Simulation summary

- wurtzite GaN in P63mc, Zn on Ga's site next to a vacancy of N, charge +1, spin 1/2, about Cs symmetry, nucleus: Ga with 4 N at 1.93 to 1.99 Å, 6.24 Å from the atom with the most spin: hybrid DFT (HSE06) (remark: this charge is never the stable one) quadrupole coupling eQVzz/h of ⁶⁹Ga 13.0 MHz, field-gradient asymmetry η 0.46, net spin on the atom (in its Voronoi cell) 0.003 electrons, net s spin on the atom (in its PAW sphere) 0.001 electrons, net p spin on the atom (in its PAW sphere) 0.001 electrons, net d spin on the atom (in its PAW sphere) 0.001 electrons
- monoclinic gallium oxide, point defect Te_O, charge +1, spin 1/2, on the O site with 3 Ga at a mean 1.91 Å, about Cs symmetry, nucleus: Ga with 3 O at 1.82 to 1.83 Å and 1 Te at 2.51 Å, 2.51 Å from the atom with the most spin: DD-PBE0 on HSE06 geometries (remark: this charge is never the stable one) quadrupole coupling eQVzz/h of ⁶⁹Ga 49.4 MHz, net spin on the atom (in its Voronoi cell) 0.003 electrons